Compound & Space group & Case & Theory & Surface formation energy [J/m²] \\
\hline
(0001) InScO$_{3}$ surface & R-3 & 18.9 Å film & DFT-LDA & 1.4 \\